Task: estimate the r2SCAN result for Zr5Al3C(10-11) surface (P63/mcm) (half a plane of ZrAl termination above ZrAl and Zr).
Answer: displacement of surface aluminum atoms away from the middle of the slab -0.24 Å and displacement of surface zirconium atoms away from the middle of the slab -0.34 Å

Q: What does r²SCAN+U+rVV10 give for Rb3Mn2Cl7(101) surface (I4/mmm) (half a plane of Rb termination above Cl, Rb and Cl)?
A: The displacement of surface rubidium atoms away from the middle of the slab is -0.33 Å.

Q: What does r2SCAN give for AgHg2GaS4(001) surface (I-42m) (half a plane of Hg termination above 2 S)?
A: The displacement of surface mercury atoms away from the middle of the slab is -1.19 Å.

Task: estimate the r2SCAN result for K2BeF4(100) surface (Pnma) (KF termination above K).
Answer: displacement of surface fluorine atoms away from the middle of the slab -0.02 Å and displacement of surface potassium atoms away from the middle of the slab -0.19 Å